Task: estimate the G0W0@ωB97X-D3(BJ)//ωB97X-D3(BJ) result for gaseous AlMe3(PMe3) (name: trimethyl(trimethylphosphine)aluminium) (remark: not checked against measurements).
Answer: binding energy of occupied level 2 (counted from the highest, with levels of like energy grouped) 9.5 eV, binding energy of occupied level 3 (counted from the highest, with levels of like energy grouped) 12.7 eV, binding energy of occupied level 4 (counted from the highest, with levels of like energy grouped) 12.7 eV, binding energy of occupied level 5 (counted from the highest, with levels of like energy grouped) 12.7 eV, binding energy of occupied level 6 (counted from the highest, with levels of like energy grouped) 13.0 eV and binding energy of occupied level 7 (counted from the highest, with levels of like energy grouped) 13.0 eV

Q: What does G0W0@ωB97X-D3(BJ)//ωB97X-D3(BJ) give for gaseous LiI (name: lithium iodide) (remark: not checked against measurements)?
A: The binding energy of occupied level 2 (counted from the highest, with levels of like energy grouped) is 9.4 eV and the binding energy of occupied level 3 (counted from the highest, with levels of like energy grouped) is 19.1 eV.

Task: estimate the G0W0@ωB97X-D3(BJ)//ωB97X-D3(BJ) result for gaseous SbCl3(PMe3) (name: trichloro(trimethylphosphine)antimony) (remark: not checked against measurements).
Answer: binding energy of occupied level 2 (counted from the highest, with levels of like energy grouped) 10.0 eV, binding energy of occupied level 3 (counted from the highest, with levels of like energy grouped) 10.9 eV, binding energy of occupied level 4 (counted from the highest, with levels of like energy grouped) 11.1 eV, binding energy of occupied level 5 (counted from the highest, with levels of like energy grouped) 12.2 eV, binding energy of occupied level 6 (counted from the highest, with levels of like energy grouped) 12.7 eV and binding energy of occupied level 7 (counted from the highest, with levels of like energy grouped) 13.3 eV

Task: estimate the G0W0@ωB97X-D3(BJ)//ωB97X-D3(BJ) result for gaseous SnMe3Ph (name: trimethyl(phenyl)tin) (remark: not checked against measurements).
Answer: binding energy of occupied level 2 (counted from the highest, with levels of like energy grouped) 9.8 eV, binding energy of occupied level 3 (counted from the highest, with levels of like energy grouped) 10.2 eV, binding energy of occupied level 4 (counted from the highest, with levels of like energy grouped) 12.0 eV, binding energy of occupied level 5 (counted from the highest, with levels of like energy grouped) 12.5 eV, binding energy of occupied level 6 (counted from the highest, with levels of like energy grouped) 13.1 eV and binding energy of occupied level 7 (counted from the highest, with levels of like energy grouped) 13.8 eV

Task: estimate the G0W0@ωB97X-D3(BJ)//ωB97X-D3(BJ) result for gaseous AlH3(NH3) (name: amminetrihydridoaluminium) (remark: not checked against measurements).
Answer: binding energy of occupied level 2 (counted from the highest, with levels of like energy grouped) 12.4 eV, binding energy of occupied level 3 (counted from the highest, with levels of like energy grouped) 15.7 eV, binding energy of occupied level 4 (counted from the highest, with levels of like energy grouped) 18.9 eV and binding energy of occupied level 5 (counted from the highest, with levels of like energy grouped) 30.1 eV

Q: What does G0W0@ωB97X-D3(BJ)//ωB97X-D3(BJ) give for gaseous GaCl2(NEtMe) (name: dichloro(ethylmethylamido)gallium) (remark: not checked against measurements)?
A: The binding energy of occupied level 2 (counted from the highest, with levels of like energy grouped) is 11.7 eV, the binding energy of occupied level 3 (counted from the highest, with levels of like energy grouped) is 11.8 eV, the binding energy of occupied level 4 (counted from the highest, with levels of like energy grouped) is 12.4 eV, the binding energy of occupied level 5 (counted from the highest, with levels of like energy grouped) is 12.4 eV, the binding energy of occupied level 6 (counted from the highest, with levels of like energy grouped) is 12.9 eV and the binding energy of occupied level 7 (counted from the highest, with levels of like energy grouped) is 13.0 eV.